Calculated properties

We ran r2SCAN on Ga6P5As (P3m1) ([0001]–[1-100] shear strain: +6.75%) and found that its strain energy Es is 13.21 meV per atom and its shear stress σs is 3.022 GPa. We ran PBEsol on SnTi2MnO6 (R3) ((0001) biaxial strain, ε = +1.5%) (remark: doubtful: the k-points may have missed a band edge, or a crossing of bands) and found that its electron effective mass m* is 2.93 m0.